First-principles data

Q: What does r²SCAN give for V₂MoRh [#123]?
A: The L* is 84, the a* (CIELAB colour) is 2, the color parameter b* is 4 and the chroma C* is 5.

Q: What does r2SCAN+rVV10 give for Zr2BCl2 [R-3m]?
A: The L* is 59, the a* (CIELAB colour) is 12, the color parameter b* is 14 and the chroma C* is 19.

Task: estimate the r²SCAN result for ZrPd₆Pt₂ [#12].
Answer: L* 82, a* (CIELAB colour) 2, color parameter b* 4 and chroma C* 4

Q: What does r²SCAN give for ordered Zr₀.₅Ti₀.₅Sb [#4]?
A: The L* is 74, the a* (CIELAB colour) is 2, the color parameter b* is 2 and the chroma C* is 3.

Q: What does r2SCAN+rVV10 give for TaS2 [P63/mmc]?
A: The L* is 58, the a* (CIELAB colour) is -1, the color parameter b* is -2 and the chroma C* is 2.

Task: estimate the r²SCAN result for Ni4AgZn5 [P4/mmm].
Answer: L* 79, a* (CIELAB colour) 2, color parameter b* 15 and chroma C* 15

Task: estimate the r²SCAN result for MgRuGe [P4/nmm].
Answer: L* 77, a* (CIELAB colour) 1, color parameter b* 10 and chroma C* 10

Task: estimate the r²SCAN result for Sc₃CuGa₅ [#189].
Answer: L* 78, a* (CIELAB colour) 2, color parameter b* 0.00 and chroma C* 2

Task: estimate the r2SCAN+rVV10 result for GeP [#164].
Answer: L* 67, a* (CIELAB colour) 1, color parameter b* 0.00 and chroma C* 1

Task: estimate the r2SCAN+rVV10 result for CaLa₄Bi₅ [#71].
Answer: L* 63, a* (CIELAB colour) 3, color parameter b* -6 and chroma C* 7

Task: estimate the r2SCAN+rVV10 result for Ba₆Sn₂NF [#225].
Answer: L* 69, a* (CIELAB colour) 0.00, color parameter b* 5 and chroma C* 5

Q: What does r²SCAN give for NbMo [#221]?
A: The L* is 79, the a* (CIELAB colour) is 3, the color parameter b* is -3 and the chroma C* is 4.

Q: What does r²SCAN give for Ca₃Ge₅ [#189]?
A: The L* is 74, the a* (CIELAB colour) is -3, the color parameter b* is -2 and the chroma C* is 3.

Q: What does r²SCAN give for Cs₄Au₃ [#220]?
A: The L* is 32, the a* (CIELAB colour) is -2, the color parameter b* is -19 and the chroma C* is 19.

Q: What does r²SCAN give for FeNiPt₂ [#139]?
A: The L* is 85, the a* (CIELAB colour) is 1, the color parameter b* is -1 and the chroma C* is 1.

Q: What does r²SCAN give for SrLaPdAu [#38]?
A: The L* is 73, the a* (CIELAB colour) is -2, the color parameter b* is 1 and the chroma C* is 3.